Calculated properties

The Zr-Ga pair (Zr$_{\mathrm{Si}}$–Ga$_{\mathrm{Si}}$) in low quartz (SiO$_{2}$) (net spin 1 μB at charge 0 and 0 μB at charge -1) was studied in HISS (remark: the pair isn't bound at some charges; this method missed its lab check), where its transition level above valence band (0/-1) equals 2.32 eV and its transition level below conduction band (0/-1) equals 6.65 eV.
The O-N pair (O$_{\mathrm{i}}$–N$_{\mathrm{i}}$) in Si (net spin 0 μB at charge +1 and 1 μB at charge 0) was studied in hybrid DFT (HSE06) (remark: one charge is never the lowest (negative U)), where its transition level above valence band (+1/0) equals 1.10 eV and its transition level below conduction band (+1/0) equals 0.04 eV.
Within HISS, Ru on In's site in zinc-blende InP [F-43m] (net spin 1 μB at charge 0 and 2 μB at charge -1) (remark: this method missed its lab check) is found to have a transition level above valence band (0/-1) of 1.31 eV and a transition level below conduction band (0/-1) of 0.41 eV.
Within DD-r2SCAN, the Ti-S pair (Ti$_{\mathrm{Si}}$–S$_{\mathrm{C}}$) in 4H-SiC [P6$_{3}$mc, No. 186] (in its lowest form at each charge) (remark: not checked against measurements) is found to have a transition level above valence band (+1/0) of 2.86 eV, a pressure coefficient of the transition level's height above the valence band (+1/0) of 6 meV/GPa and a pressure coefficient of the transition level's depth below the conduction band (+1/0) of -3 meV/GPa.
Within HSE06 + a hydrogenic model with r2SCAN's band mass, interstitial Na (Na$_{\mathrm{i}}$) in ordered Ga$_{0.75}$Al$_{0.25}$P [P$\bar{4}$3m, No. 215] (an ordered alloy) (remark: a lower state may be missing; this method missed its lab check) is found to have a transition level above valence band (+1/0) of 2.25 eV and a transition level below conduction band (+1/0) of 0.04 eV.
Within hybrid DFT (HSE06), interstitial C (C$_{\mathrm{i}}$) in ordered Ga$_{0.875}$Al$_{0.125}$As [F$\bar{4}$3m, No. 216] (an ordered alloy) (remark: a lower state may be missing; spin-orbit coupling matters here, and is left out; this method missed its lab check) is found to have a transition level above valence band (+1/0) of 0.28 eV, a transition level below conduction band (+1/0) of 1.20 eV, a transition level above valence band (0/-1) of 1.01 eV and a transition level below conduction band (0/-1) of 0.48 eV.
Interstitial Ag in alpha-AlF3 [R-3c] was studied in G0W0@r2SCAN + r2SCAN relaxation energies (remark: a lower state may be missing; the guest may have taken a host atom's site; less sure for a partly filled d or f shell; the host's gap may be too narrow; not converged with the cell's size; not checked against measurements), where its transition level above valence band (+1/-1) equals 10.96 eV.
Within rev-vdW-DF2, free-standing monolayer h-BN hosting Mg at one B site beside one missing N atom (remark: such values missed their lab check) is found to have a transition level above valence band (+1/0) of -0.40 eV, a transition level relative to the vacuum level (+1/0) of -6.38 eV, a transition level above valence band (0/-1) of 3.59 eV and a transition level relative to the vacuum level (0/-1) of -2.38 eV.